First-principles data

Compound & System & Method & Remark & Result \\
\hline
*Al(CH$_{3}$)F → *AlF + *CH$_{3}$ on the Al-terminated (110) facet of Al$_{3}$Ti & - & r2SCAN+rVV10//rev-vdW-DF2 & this method puts whole depositions too far uphill & reaction energy E$_{rxn}$, non-interacting separate adsorbates 0.76 eV \\
clean (110) surface of molybdenum & reaction Mo(CO)6 → Mo(CO)5* + CO* at a full inhibitor layer of isopropanol (bound by iPrOH → C3H7O* + ½ H2; 3.9 per nm²), less one molecule per cell,, A = 1.54 nm² per cell & r2SCAN+rVV10 & not checked against measurements; the inhibitors move aside, over an unknown barrier & reaction energy from the separated reactants to the adsorbed products -4.89 eV \\
loss of one H atom from adsorbed SiH$_{2}$OH to the Ru(0001) surface, leaving SiHOH* and H* & - & rev-vdW-DF2 & not checked against measurements; a bond is so stretched that an adsorbate may be little more than its pieces & reaction energy E$_{rxn}$, non-interacting separate adsorbates -0.34 eV \\
AlCl* -> Al* + Cl* on Al/Sc-terminated Al$_{3}$Sc (111) & - & r2SCAN+rVV10//rev-vdW-DF2 & this method puts whole depositions too far uphill & reaction energy E$_{rxn}$, non-interacting separate adsorbates -0.01 eV \\
surface reaction WF$_{6}$* + SiCl$_{3}$* ⟶ WF$_{5}$* + SiCl$_{3}$F* on the Si-terminated tetragonal WSi$_{2}$(112) slab & - & r2SCAN+rVV10//rev-vdW-DF2 & this method puts whole depositions too far uphill & reaction energy E$_{rxn}$, non-interacting separate adsorbates 0.14 eV \\
Ge(100)-(2×1) passivated with one H per dimer atom (two per dimer) & etch step (*Ge)2(*GeH)GeH + N2O(g) → (*Ge)(*GeH)GeH-O-*Ge + N2(g) (N2O inserting O into the Ge-Ge back bond), surface area of 1.28 nm² per cell & HSE06-D3(BJ)//r2SCAN+rVV10 & not checked against measurements; other bonds change too & reaction energy at infinite separation of both reactants and products -2.46 eV; ΔE from separated reactants to adsorbed products, prior to desorption -2.60 eV; desorption energy of the product molecule 0.15 eV \\
*SiBr$_{2}$I → *SiBr$_{2}$ + *I on TaSi$_{2}$(10-12) (Si-terminated) & - & optB88-vdW//rev-vdW-DF2 & not checked against measurements; the surface itself rearranges & reaction energy E$_{rxn}$, non-interacting separate adsorbates -0.39 eV \\
reaction SiI* + H* → HI* + Si* on Si-terminated TiSi(210) (axes b < c < a) & - & optB88-vdW//rev-vdW-DF2 & not checked against measurements & reaction energy E$_{rxn}$, non-interacting separate adsorbates 0.94 eV \\
decomposition of chemisorbed or physisorbed SiHF$_{2}$ to surface-bound SiF$_{2}$ and H on Co/Si-terminated CoSi(100) & - & rev-vdW-DF2 & not checked against measurements & reaction energy E$_{rxn}$, non-interacting separate adsorbates 0.20 eV \\
the reaction CH3CH2CH2CH* → CH3CH2CH2C* + H* on Si-terminated HfSi(210) (axes b < c < a) & - & rev-vdW-DF2 & not checked against measurements & reaction energy E$_{rxn}$, non-interacting separate adsorbates 0.40 eV \\
reaction Al(C$_{2}$H$_{5}$)$_{3}$Cl* + Rh(CO)$_{2}$* → Al(C$_{2}$H$_{5}$)$_{2}$Cl* + Rh(C$_{2}$H$_{5}$)(CO)$_{2}$* on the Al/Rh-terminated RhAl(110) surface & - & optB88-vdW//rev-vdW-DF2 & this method puts whole depositions too far uphill & reaction energy E$_{rxn}$, non-interacting separate adsorbates -0.49 eV \\
H-terminated Si(001)-(2×1) except at the reaction site & reaction PH2* + H* → PH* + H2(g) (elimination from an adsorbed fragment; the group's H leaves with the other site's H, and its P atom bonds to that site) at the two atoms of one dimer (Si-PH2 and Si-H), A = 2.36 nm² per surface cell & r2SCAN+rVV10 & not checked against measurements & reaction energy ΔE$_{r}$ to the isolated products 1.14 eV; ΔE$_{rxn}$ (adsorbed products, before desorption) 1.08 eV; desorption energy E$_{des}$ (gaseous product) 0.06 eV \\
reaction SiBr3* → SiBr2* + Br* on Si-terminated ZrSi2(021) (axes c < a < b) & - & optB88-vdW//rev-vdW-DF2 & not checked against measurements & reaction energy E$_{rxn}$, non-interacting separate adsorbates -0.73 eV \\
hydroxylated α-cristobalite SiO$_{2}$(101) with 4.9 single silanols per nm² & reaction O-Sn(NMe2)3* → O-SnH(NMe2)2* + MeN=CH2 (β-hydride elimination; following O-H* + Sn(NMe2)4 → O-Sn(NMe2)3* + HNMe2; the grafted Sn is bonded to one O of the surface), A = 1.63 nm² per surface cell & HSE06-D3(BJ)//r2SCAN+rVV10 & not checked against measurements; other bonds change too & reaction energy ΔE$_{r}$ to the isolated products 1.47 eV; ΔE$_{rxn}$ (adsorbed products, before desorption) 0.60 eV; desorption energy E$_{des}$ (gaseous product) 0.88 eV \\
a-Si$_{2}$N$_{2}$O with NH$_{2}$, OH and NH surface densities of 1.7, 3.4 and 3.4 nm⁻² & reaction O-H* + BCl3 → O-BCl2* + HCl, A = 1.18 nm² per cell & rev-vdW-DF2//r2SCAN+rVV10 & not checked against measurements; its edge-sharing tetrahedra may be unusually reactive; one patch of a glass that a learned potential made; the slab has a lower form & reaction energy including product desorption, relative to the separated reactants -0.74 eV \\
H loss from Ta(NH$_{2}$)F* to give Ta(NH)F* and H* on the N-terminated (10-11) facet of epsilon-TaN & - & optB88-vdW//rev-vdW-DF2 & this method puts whole depositions too far uphill & reaction energy E$_{rxn}$, non-interacting separate adsorbates -0.98 eV \\
the reaction cyclo[CH(CH3)CH2CH2CH2CH2]* → cyclo[C(CH3)CH2CH2CH2CH2]* + H* on Si-terminated PtSi(011) (axes b < a < c) & - & r2SCAN+rVV10//rev-vdW-DF2 & not checked against measurements & reaction energy E$_{rxn}$, non-interacting separate adsorbates -1.29 eV \\
decomposition of chemisorbed or physisorbed AlI$_{2}$ to surface-bound AlI and I on Al/Ir-terminated IrAl(110) & - & RPBE//rev-vdW-DF2 & this method puts whole depositions too far uphill & reaction energy E$_{rxn}$, non-interacting separate adsorbates -0.49 eV \\
clean Si(001)-(2×1) under +3.0% biaxial strain & reaction Ga (second layer) + Si (top layer) → Ga (top layer) + Si (second layer) (direct exchange between the top two layers; the two bonded atoms swap places directly, with no adatom or vacancy to help), A = 2.51 nm² per surface cell & HSE06-D3(BJ)//r2SCAN+rVV10 & not checked against measurements; a bare dimer is flat rather than buckled in some state; its electronic state is in doubt; on this stretched face a flat dimer may be lower; other bonds change too & reaction energy ΔE -0.53 eV \\
reaction Ir(CH3NC(CH2)NCH3)(CO)2* → Ir(CO)2* + CH3NC(CH2)NCH3* on Si-terminated IrSi(011) (axes b < a < c) & - & optB88-vdW//rev-vdW-DF2 & this method puts whole depositions too far uphill & reaction energy E$_{rxn}$, non-interacting separate adsorbates -0.37 eV \\
phosphosilicate glass (P/Si molar ratio 0.125, simulated as Si$_{32}$P$_{4}$O$_{74}$) & reaction P=O + NH3 → P(NH2)-OH of one molecule with one P=O bond, at a representative 1.46 Å P=O bond, attack at the P of the PO₄ unit with bonds of 1.46, 1.55, 1.57 and 1.57 Å, double-bond O linked to 1 P & rev-vdW-DF2 on r2SCAN+rVV10 geometries & the same calculation in r2SCAN+rVV10 missed its lab check on reaction energies; the glass is a bond-switching model & energy change on reaction, starting from the free gas and the gas-free glass (negative when favoured) 0.52 eV \\
CCHCHCHC(ads) → CHCHCHC(ads) + C(ads) on Rh(111) & - & rev-vdW-DF2 & not checked against measurements & reaction energy E$_{rxn}$, non-interacting separate adsorbates 0.58 eV \\
the reaction Al(acac)(CH3)2* → Al(acac)(CH3)* + CH3* on Al/Co-terminated CoAl(110) & acac: acetylacetonate & optB88-vdW//rev-vdW-DF2 & this method puts whole depositions too far uphill; the program warned about an electronic state & reaction energy E$_{rxn}$, non-interacting separate adsorbates -0.45 eV \\
amorphous Ta$_{2}$O$_{5}$ with 4.7 OH/nm² & reaction [C6H6N]* + MoCl5 → Cl* + [C6H6N]MoCl4* at a full inhibitor layer of aniline (bound by aniline + OH* → C6H6N* + H2O; 3.9 per nm²), A = 1.27 nm² per cell & optB88-vdW//r2SCAN+rVV10 & not checked against measurements; in the adsorbed product the ligand only bridges to the surface; one patch of a glass that a learned potential made; the slab has a lower form & reaction energy from the separated reactants to the adsorbed products -0.57 eV \\
F-doped silicon oxide (SiOF) with 7 at.% F (amorphous Si$_{36}$F$_{8}$O$_{68}$ model) & reaction Si-O + HCl → Si-Cl + H-O of one molecule with one Si-O bond, scission of a representative 1.6 Å bond, with 3 O and 1 F around the attacked silicon and 2 Si subtending 136° at the leaving oxygen & PBE0-D3(BJ) on r2SCAN+rVV10 geometries & the same calculation in r2SCAN+rVV10 missed its lab check on reaction energies; the glass is a bond-switching model & energy change on reaction, starting from the free gas and the gas-free glass (negative when favoured) 0.67 eV \\
the reaction Cu(cyclo[CCH2CH2CHCHCH2CH2CH])* → Cu* + cyclo[CCH2CH2CHCHCH2CH2CH]* on Al-terminated θ-CuAl2(001) & - & r2SCAN+rVV10//rev-vdW-DF2 & this method puts whole depositions too far uphill; the surface itself rearranges & reaction energy E$_{rxn}$, non-interacting separate adsorbates 0.00 eV \\
amorphous Si$_{3}$N$_{4}$ functionalized with NH$_{2}$ (4.3/nm²) and NH (4.3/nm²) & etch step (*N)2SiF2 + H2O(g) → (*N)SiF2(OH) + *NH (H2O breaking the Si-N back bond; once the site has reacted with 1 HF), at the Si atom initially bonded to two F (1.59, 1.60 Å) and two N (1.72, 1.73 Å), 1.72 Å bond cleaved, 1.16 nm² surface cell & r2SCAN+rVV10 & not checked against measurements; its edge-sharing tetrahedra may be unusually reactive; one patch of a glass that a learned potential made; one site of one small amorphous model; the surface is metastable, as it has a lower form & reaction energy from separated reactants to product -0.48 eV \\
elementary step cyclo[CH$_{2}$CHCHCHCHCHCHCH]* + O* -> cyclo[CCHCH$_{2}$CHCHCHCHCH]* + OH* on the Cu(111) surface & - & optB88-vdW//rev-vdW-DF2 & not checked against measurements & reaction energy E$_{rxn}$, non-interacting separate adsorbates 0.32 eV \\
formation of cyclo[CCH(O)CH$_{2}$CH$_{2}$CCHCH$_{2}$CH$_{2}$]* and H* from cyclo[CCH(O)CH$_{2}$CH$_{2}$CHCHCH$_{2}$CH$_{2}$]* on the Ir(111) facet & - & rev-vdW-DF2 & not checked against measurements & reaction energy E$_{rxn}$, non-interacting separate adsorbates -0.54 eV \\
clean 2×1 Si(001) with all top-layer sites occupied by germanium & reaction Bi (adatom) + Ge (top layer) → Bi (top layer) + Ge (adatom) (an adatom's exchange into the top layer), A = 2.36 nm² per surface cell & r2SCAN+rVV10 & not checked against measurements & reaction energy ΔE -0.24 eV \\
amorphous Si$_{36}$N$_{22}$C$_{28}$H$_{54}$ (SiCN:H, [H] = 39 at.%) & reaction Si-C + HF → Si-F + H-C of one molecule with one Si-C bond, lowest identified by screening such bonds & PBE0-D3(BJ) on r2SCAN+rVV10 geometries & the same calculation in r2SCAN+rVV10 missed its lab check on reaction energies; the glass is a bond-switching model & energy change on reaction, starting from the free gas and the gas-free glass (negative when favoured) -2.48 eV \\
otherwise clean Si(001)-2×1 in which one C atom sits in the nearest like top site that has no bond to the site & reaction SiH2* → SiH* + H* (decomposition of an adsorbed fragment; the group's H moves to a surface Si atom that is two bonds from its site) bridging the two atoms of one dimer (Si and Si), A = 2.36 nm² per surface cell & r2SCAN+rVV10 & not checked against measurements & reaction energy to the product, at the best site found -0.33 eV \\